PBEsol ΔSCF on r2SCAN+rVV10 geometries predicts that a Cl atom (in a molecule with no bond to the surface; bonded to W; one of 6 alike) of intact adsorbed WCl6 on amorphous SiO2 surface with OH at an areal density of 4.1 nm⁻² (coverage = 0.69/nm2) (remark: its lab check passed, but had no case like this; one small patch, and a learned potential made the glass; the surface is metastable, as it has a lower form; less sure, as electrons probably drifted into a level that the hole pulls down) has a Cl 2p3/2 binding energy (referenced to the vacuum level of the adsorbate-free surface, calibrated to one measured line) of 205.21 eV.